Calculated properties

According to r2SCAN, NbSiSb (P4/nmm) has a Young's modulus of 256 GPa.
According to r2SCAN, ScTe5 (Cmcm) has a Young's modulus of 22 GPa.
At the r2SCAN+rVV10 level, TlPdF6 (P-1, triclinic) shows a Young's modulus of 47 GPa.
At the r2SCAN level, VCo (Pm-3m, cubic) shows a Young's modulus of 272 GPa.